Calculated properties

We ran DFT-HSE06 on MgTiO3 (space group P-1) and found that its calculated direct gap Eg,dir is 5.396 eV. When MgTiO3 (geikielite, R-3) is measured, the band gap is 3.7 eV.
When substitutional Sb on the Fe site (Sb_{Fe}) in In₂FeO₄ (space group I4₁/amd) (1 in every 4 substituted) is calculated with DFT-HSE06 (remark: doubtful: it includes the strain energy of another functional's geometry), the energy of substitution is 3.20 eV.
When substitutional Cu on the Fe site (Cu_{Fe}) in FeYb₂S₄ (space group I4₁/amd) (1 in every 4 substituted) is calculated with DFT-r2SCAN (remark: doubtful: it includes the strain energy of another functional's geometry), the energy of substitution is -1.00 eV.
When substitutional In on the Sn site (In_{Sn}) in SnAg₆Sb (space group P4/mmm) (1 in every 4 substituted) is calculated with HSEsol, the average DOS within approximately ±0.4 eV of the Fermi level is 0.249 states/eV per atom.